Computed values

RPBE gives BiCu3S3 (space group P212121) (remark: the highest polar mode's) an ωTO(Γ) of 310 1/cm.
HSE06+D3 predicts that hausmannite (trimanganese tetraoxide) (remark: D3 may have made this false; the highest polar mode's) has an ωTO(Γ) of 622 1/cm.
revPBE+D3 predicts that oldhamite (calcium sulfide) has an ωTO(Γ) of 241 1/cm. When it is measured, the zone-centre TO phonon is 229 cm⁻¹.
RPBE predicts that rock salt lithium chloride has an ωTO(Γ) of 130 1/cm. Experimentally, it has a zone-centre TO phonon of 191 cm⁻¹ (infrared reflectivity oscillator fit).
revPBE+D3 gives diamond-cubic germanium (space group Fd-3m) an ωTO(Γ) of 292 1/cm and a longitudinal-optical (LO) phonon frequency at the Brillouin zone center of 292 1/cm. In the lab, it shows a zone-centre TO phonon of 298 cm⁻¹ (diamond, 300 K, Raman) and a zone-centre LO phonon of 300.7 cm⁻¹ (diamond, Raman).
r2SCAN gives copper iron sulfide (CuFeS2) (space group I-42d) (remark: the highest polar mode's) an ωTO(Γ) of 361 1/cm.
r²SCAN0 predicts that xenotime erbium phosphate (remark: the highest polar mode's) has an ωTO(Γ) of 1105 1/cm.
HSE06 gives BN (space group F-43m) an ωTO(Γ) of 1082 1/cm. When it is measured, the zone-centre TO phonon is 1055 cm⁻¹ (cubic, polycrystal, Raman scattering).